{"formula": "Mg1 O12 S3 Zr1", "sg": "R3c", "xc": "r²SCAN", "remark": "has imaginary modes", "static dielectric constant": 7.3}